r²SCAN gives the Mn-on-Si substitutional defect at a C11b MoSi2 (112)/[1-10] symmetric tilt boundary (1.22 solute atoms per nm²) a d_min(Mn-Si) of 2.40 Å, a d_min(Mn-Mo) of 2.58 Å, a QTAIM (Bader) atomic charge of the Mn solute of 0.57 e and an additional expansion perpendicular to the boundary plane vs. the clean boundary of 0.00 Å.